Cs$_{3}$Mn$_{3}$V$_{4}$O$_{16}$ (P$\bar{1}$, No. 2); r2SCAN+U; m$_{h}$* (∥ a): 3.5 m₀
La$_{2}$Pd$_{2}$Zn$_{3}$ (C2/m, No. 12); DFT-r2SCAN; plasma frequency: 3.50 eV; square root of the mean-square Fermi velocity: 4.41 ×10⁵ m/s; ρλ: 19.4 ×10⁻¹⁶ Ω m²; ω$_{p}$,min: 2.55 eV; Drude plasma energy (maximum over directions): 4.12 eV; resistivity × MFP along the best axis: 15.3 ×10⁻¹⁶ Ω m²